formula & system & theory & remark & d(Ge_attacked–Ge_leaving) [angstrom] & distance from the molecule-derived Cl to the attacked Ge site [angstrom] & Cl(molecule)–H(transferred) distance [angstrom] & distance of the transferred hydrogen atom from the leaving germanium atom [angstrom] \\
\hline
amorphous GeSe & reaction Ge-Ge + HCl → Ge-Cl + H-Ge of one molecule with one Ge-Ge bond, at one 2.47 Å bond picked as typical, with the attacked Ge bonded to 2 Se and 2 Ge, and the leaving Ge to 2 Se and 2 Ge at angles of 91°, 102° and 151° to the bond, in the product & r2SCAN+rVV10 & a learned potential made the glass & 3.20 & 2.25 & 2.80 & 1.61 \\